* AlSb [F-43m], Sn on Al's site, charge +1: r²SCAN shortest Sn–Sb distance around Sn (×4) 2.82 angstrom, stretching force constant between tin and each of its 4 nearest antimony atoms 5.4 eV/Å²